With HSE06+D3, we obtain for C4H12Br4CuN2 (space group C2/c) (at 6 GPa) a lowest zone-centre optic mode frequency (negative when imaginary) of 40.85 cm^-1.

With MACE-MPA-0 (machine-learned potential), we obtain for SrMg2P2O8 (space group R-3) a lowest zone-centre optic mode frequency (negative when imaginary) of 47.70 cm^-1.